First-principles data

## Cs4P3 [Cmcm]
r²SCAN+rVV10 shifted to the HSE06 gap results
theoretical E_onset − Eg: 0.17 eV
absorption threshold for vertical transitions at α = 10 μm⁻¹: 1.01 eV
theoretical maximum power conversion efficiency of a 0.5 μm thick solar cell from direct absorption: 21.0 %

## Cl8GeMn3 [R-3m]
r²SCAN+U+rVV10 results
Mn 3d orbital occupancy per atom: 5.2
mean energy of the filled manganese 3d states measured from the valence band edge: -3.22 eV
Ge 4s orbital occupancy per atom: 2.0
mean energy of the filled germanium 4s states measured from the valence band edge: -5.67 eV
Ge 4p orbital occupancy per atom: 1.5
Cl 3p orbital occupancy per atom: 5.5

## As6BaBe8 [R-3]
r²SCAN results
closest Be–As contact distance: 2.18 Å
closest Ba–Be contact distance: 3.24 Å

## Hf4Ir3Cu [Pmm2]
r²SCAN results
Hf 5d orbital occupancy per atom: 3.0
EF-referenced center of mass of the occupied Hf 5d partial DOS: -2.85 eV
Ir 5d orbital occupancy per atom: 7.9
EF-referenced center of mass of the occupied Ir 5d partial DOS: -3.30 eV
Cu 3d orbital occupancy per atom: 9.6
EF-referenced center of mass of the occupied Cu 3d partial DOS: -3.60 eV

## ordered CsMg0.5Zn0.5F3 [R-3m]
r²SCAN results
Bader volume averaged over Cs sites: 30.1 Å^3
Bader volume averaged over Mg sites: 4.7 Å^3
Bader volume averaged over Zn sites: 8.9 Å^3
Bader volume averaged over F sites: 14.1 Å^3

## B2GeNi6 [Immm]
r²SCAN results
ε′(633 nm): -5.9
imaginary part of the dielectric constant at a wavelength of 633 nm: 20

## Au4MgPd3 [C222]
r²SCAN results
ωp: 5.44 eV
r.m.s. Fermi speed: 7.42 ×10⁵ m/s
ρ0λ product: 12.9 ×10⁻¹⁶ Ω m²
ωp,min: 5.33 eV
Drude plasma energy (maximum over directions): 5.49 eV
ρ0λ along the best axis: 12.3 ×10⁻¹⁶ Ω m²

## Nb3Sb2Ti3 [R32]
r²SCAN results
remark: metallic, and in good metals electrons carry most of the heat
B/G: 3.17
longitudinal sound velocity vL: 5.31 km/s
vt: 2.50 km/s
Debye velocity: 2.81 km/s
Debye temperature TD: 320 K
minimum phonon thermal conductivity: 0.83 W/m·K

## RbVF4 [C2/c]
r²SCAN+U results
volume magnetization μ0M: 0.25 T

## AlLaSn [I41md]
r²SCAN results
volume-normalized absorption cross section of a small nanosphere in water (400–700 nm): 14 μm²/μm³
volume-normalized absorption cross section of a small nanosphere in water (700–1350 nm): 6.1 μm²/μm³

## C8H8Cl2CuN4O8 [C2/c]
r²SCAN+rVV10 shifted to the HSE06 gap results
absorption threshold for vertical transitions at α = 1 μm⁻¹: 3.91 eV
theoretical E_onset − Eg: 0.02 eV
absorption threshold for vertical transitions at α = 10 μm⁻¹: 3.91 eV
direct contribution to the absorption coefficient at 589 nm: 0.00 per μm
theoretical maximum power conversion efficiency of a 0.5 μm thick solar cell from direct absorption: 0.1 %

## LiCa2Br5 [Cmcm]
r²SCAN+rVV10 results
volume: 32.7 Å³ per atom

## Ti3Sn [Pm-3m]
r²SCAN results
N(EF) with SOC: 0.82 per eV per atom

## InRh2Ta [Pmmm]
r²SCAN results
imaginary part of the interband dielectric function at 0.5 eV: 47
imaginary part of the interband dielectric function at 0.75 eV: 21
imaginary part of the interband dielectric function at 1 eV: 18
imaginary part of the interband dielectric function at 1.25 eV: 15
imaginary part of the interband dielectric function at 1.5 eV: 16
imaginary part of the interband dielectric function at 2 eV: 18

## MnO4Pt [P21/c]
r²SCAN+U results
energy separation to the next valence band of the same spin: 0.22 eV

## Ga5H15Rb8 [Fd-3]
r²SCAN results
density-of-states mass of conduction electrons: 4.6 m0
CB effective density of states at 300 K: 2.5e+20 cm^-3
splitting between the lowest and second-lowest conduction bands: 0.00 eV
hole effective mass: 11 m0
effective hole mass for density of states calculations: 14 m0
Nv at 300 K: 1.3e+21 cm^-3

## Cr3B7O13F [F-43c]
r²SCAN+U results
F 2p orbital occupancy per atom: 5.8
mean energy of the filled fluorine 2p states measured from the valence band edge: -1.97 eV

## Ni2PtSc4 [R-3m]
r²SCAN results
ωp: 3.50 eV
r.m.s. Fermi speed: 3.60 ×10⁵ m/s
ρ0λ product: 15.3 ×10⁻¹⁶ Ω m²
ωp,min: 3.49 eV
Drude plasma energy (maximum over directions): 3.51 eV
ρ0λ along the best axis: 15.2 ×10⁻¹⁶ Ω m²

## La3Sn [I4/mmm]
r²SCAN results
Bader volume averaged over La sites: 29.3 Å^3
Bader volume averaged over Sn sites: 40.8 Å^3

## CeYb3S6 [P21/m]
r²SCAN+rVV10 results
volume: 22.6 Å³ per atom

## CaRhSb [Pnma]
r²SCAN results
mean imaginary dielectric constant ε₂ due to interband transitions at wavelengths of 800 to 2500 nm: 27

## AgBr6Fr2Lu [Fm-3m]
r²SCAN+rVV10 results
volume: 34.2 Å³ per atom

## CeCuOTe [P21/m]
r²SCAN results
O NQCC (absolute value): 0.219 MHz
frequency of the uppermost O NQR line: 0.064 MHz
principal component of the electric field gradient at the tellurium site: 7.53 ×10²¹ V/m²
Te quadrupolar asymmetry parameter ηQ: 0.30

## HgI6NpTl2 [R3]
r²SCAN+rVV10 results
convex hull distance ΔE_hull: 123 meV atom⁻¹
cohesive energy Ec: 2.70 eV per atom
ρ_calc: 5.73 g/cm^3
formation energy with SOC: -0.739 eV per atom

## Ga4InPt3Y2 [P-4m2]
r²SCAN results
average QTAIM charge of Y: 1.81 e
average QTAIM charge of Pt: -1.58 e
average QTAIM charge of In: 0.22 e
average QTAIM charge of Ga: 0.23 e

## Au3Dy3Sb4 [I-43d]
r²SCAN results
remark: 4f levels left out
convex hull distance ΔE_hull: 0.0 meV atom⁻¹
ρ_calc: 10.79 g/cm^3
formation energy with SOC: -0.935 eV per atom

## LaSn [Cmmm]
r²SCAN results
volume: 30.0 Å³ per atom

## ordered Na0.25Li0.75MgF3 [Im-3]
r²SCAN results
volume: 10.3 Å³ per atom

## K3MoO8V2 [P-3m1]
HSE06 results
highest Mo on-site moment magnitude within atom-centered spheres: 1.61 μB

## Pt4V [I4/m]
r²SCAN results
V 3d PDOS at EF (states/eV/V atom): 1.43
Pt 5d PDOS at EF (states/eV/Pt atom): 0.88

## GaGd3MnS7 [P63]
r²SCAN results
B/G: 1.71
longitudinal sound velocity vL: 4.54 km/s
vt: 2.60 km/s
Debye velocity: 2.89 km/s
Debye temperature TD: 311 K
minimum phonon thermal conductivity: 0.71 W/m·K

## CNaNpO5 [Pmn21]
r²SCAN shifted to the HSE06 gap results
refractive index for 589 nm light polarised parallel to the a-axis: 1.66
refractive index nb at 589 nm: 1.62
nc(589 nm): 1.79